Simulation summary

| formula | space group | case | method | remark | result |
|---|---|---|---|---|---|
| AuNiSb | F-43m | (110) surface, 6.4 Å film | MS-B86bl | doubtful | density of electronic states g(E) within roughly 0.2 eV on either side of the Fermi level 0.564 states/eV per atom |
| LuNi<sub>2</sub>Ru<sub>4</sub>Y<sub>5</sub> | I4/mmm | - | HISS | - | computed energy band gap 0.00 eV |
| Zn4SeTe3 | P-43m | P substituting for Se, 1 in 4 | r2SCAN | - | a 5.982 Å; mean distance between the dopant and its 4 nearest neighbours 2.324 Å; relative change in mean atomic volume -1.107 % |
| AlAs<sub>2</sub>In<sub>3</sub>N<sub>2</sub> | Pm | neutral arsenic-on-aluminum antisite defect (4-fold site), 32-atom simulation cell, with respect to the elemental phases | r2SCAN | - | ΔE<sub>f</sub> 2.43 eV |
| gallium(II) selenide | P-6m2 | rhodium at the gallium position (site 1 of 2), substitution level 1/16 | optB88-vdW | doubtful | M<sub>tot</sub> per cell 0.223 Bohr magnetons; largest atomic spin magnetic moment 0.129 Bohr magnetons |
| AuI<sub>7</sub>Pb<sub>2</sub> | P-1 | - | PBE0 | - | computed E<sub>LUMO</sub> − E<sub>HOMO</sub> 2.358 eV |
| Ti2NbPd8 | P-1 | Au substituting for Pd (site 1 of 4), 1 in 24 | LDA | doubtful: it includes the strain energy of another functional's geometry | energy of substitution 0.24 eV |
| Fe<sub>2</sub>MnPt | I4/mmm | - | MACE-MPA-0 (machine-learned potential) | not the ground state; doubtful: it relaxed to a cell whose proportions differ from the given one's by over 8% | mean atomic volume 13.0 Å³ per atom |
| CoGa<sub>3</sub>Ni<sub>2</sub> | P4/mmm | iron at the cobalt position, substitution level 1/4 | PBEsol | - | energy of substitution 0.24 eV |
| Ag<sub>3</sub>CoCu<sub>2</sub> | P3m1 | (11-20) facet, t<sub>film</sub> = 4.1 Å | r2SCAN | - | workfunction 4.28 eV |
| TiZn<sub>3</sub>Zr<sub>2</sub> | - | (101) thin film, film thickness ~12 Å, {310}-oriented with respect to the parent cubic axes, Cu in place of the outermost Zn | PBEsol | - | spin polarization around the Fermi energy -1.51 %; largest atomic spin magnetic moment 0.699 Bohr magnetons |
| Ge<sub>9</sub>Sn | Imm2 | neutral oxygen at an interstitial site, germanium-rich, 30 atoms/cell | LDA | doubtful: it includes the strain energy of another functional's geometry | ΔE<sub>f</sub> -1.93 eV |
| YScRuAg | P4mm | (110) surface, 7.0 Å film | r2SCAN | - | workfunction 3.65 eV |
| Ta2W4Mo | Cm | (010) surface, 6.7 Å film | vdW-DF-C09 | - | workfunction 4.56 eV |
| GeSc<sub>6</sub>Te<sub>5</sub> | C2/m | (010) facet, t<sub>film</sub> = 18.3 Å | LDA | - | workfunction 3.59 eV |
| KVH2Cl2 | P4/mmm | - | r2SCAN | - | computed energy band gap 0.00 eV |
| V4AuSiC2 | P-6m2 | neutral V-on-Au antisite, 32-atom cell | HISS | - | density of electronic states g(E) within roughly 0.4 eV on either side of the Fermi level 0.439 states/eV per atom |
| Mn<sub>4</sub>O<sub>8</sub>Sn | C2/m | neutral oxygen vacancy (site 2 of 3), 26-atom host supercell | PBEsol | not the ground state; doubtful: the moment doesn't fit the electron count, so bands are partly filled on this k-mesh | M<sub>tot</sub> per cell 33.89 Bohr magnetons; largest atomic spin magnetic moment 4.122 Bohr magnetons |
| Cl<sub>6</sub>Rb<sub>2</sub>Re | Fm-3m | (111) facet, t<sub>film</sub> = 11.5 Å | PBEsol | not the ground state | largest atomic spin magnetic moment 1.910 Bohr magnetons |
| Ge3Sn2SiN8 | Pm | Bi substituting for Sn (site 1 of 2), 1 in 4 | B3LYP | doubtful: the moment doesn't fit the electron count, so bands are partly filled on this k-mesh | computed width of the largest electronic gap close to E<sub>F</sub> 1.021 eV; computed E<sub>LUMO</sub> − E<sub>HOMO</sub> 0.000 eV; M<sub>tot</sub> per cell 0.750 Bohr magnetons; largest atomic spin magnetic moment 0.168 Bohr magnetons |
| LaPd<sub>3</sub>S<sub>4</sub> | Pm-3n | phosphorus at the sulfur position, substitution level 1/16 | r2SCAN | - | a 6.764 Å; mean distance between the dopant and its 3 nearest neighbours 2.354 Å; relative change in mean atomic volume -0.054 % |
| Al<sub>2</sub>CTa<sub>3</sub> | P4<sub>1</sub>32 | oxygen at the carbon position, substitution level 1/4 | r2SCAN | - | a 7.046 Å; mean distance between the dopant and its 6 nearest neighbours 2.222 Å; relative change in mean atomic volume -0.554 % |
| Na2AuCoO4 | Amm2 | (010) surface, 7.2 Å film | PBEsol+U | not the ground state; doubtful: it includes the strain energy of another functional's geometry | γ<sub>surf</sub> -0.13 J/m² |
| Ag<sub>5</sub>Au<sub>6</sub>Cu | Immm | (001) facet, t<sub>film</sub> = 12.1 Å | LDA | doubtful | density of electronic states g(E) within roughly 0.2 eV on either side of the Fermi level 0.314 states/eV per atom |